DFT results

Crystal  Space group  Functional  Density [g/cm³]  Mean distance to the nearest neighbour [Å]  Lattice constant a [Å]  Mean distance from the Ti site to its 6 nearest neighbours [Å]
CaTiPb2O6  F-43m  HSE06 hybrid DFT  7.544  2.135  8.077  1.933